Computed values

crystal  space group  case  functional  remark  softest optical mode frequency at q = 0 (negative if unstable) [cm^-1]
Pd$_2$Sc$_2$Ge$_3$  Cmcm  -  PET-OMat-S (machine-learned potential)  -  36.72
C$_3$H$_6$Cl$_6$Si$_3$  P-1  -  r²SCAN+D3(BJ)  -  36.12
GaTi$_8$N$_4$  I4/m  -  MACE-MPA-0 (machine-learned potential)  -  103.6
KrF3  P21/c  at 1.5 GPa  rVV10  -  39.67
WHfO$_4$  I-4m2  -  SevenNet-0 (machine-learned potential)  doubtful: it relaxed to a cell whose proportions differ from the given one's by over 8%  78.90
InAuPd$_2$  P4/mmm  -  MACE-MPA-0 (machine-learned potential)  -  84.33
HfYSb  P4/nmm  -  PET-MAD-S 1.6 (machine-learned potential)  -  80.98
WTaN$_2$  P-6m2  -3.6% biaxial strain in the (0001) plane  GGA-PBEsol  -  141.9
In$_2$CoNi$_2$  P3m1  -  PET-OMat-S (machine-learned potential)  -  59.53
GeH$_3$Cl  Cmc2$_1$  at 1 GPa  r²SCAN+D3(BJ)  -  54.33
NbCo3Si5  I-4m2  -  GGA-PBEsol  -  126.7
W$_2$N$_3$Br$_3$  Pm  -  rVV10  -  -93.54
CBrN  Imm2  -  LDA  -  123.4
CdV$_8$  I4/mmm  -  PET-MAD-S 1.6 (machine-learned potential)  -  103.2
MgNaAsO$_4$  I-4  -  SevenNet-0 (machine-learned potential)  -  138.1
hexagonal La$_2$O$_2$S  P-3m1  +4.5% biaxial strain in the (0001) plane  MACE-MPA-0 (machine-learned potential)  -  81.94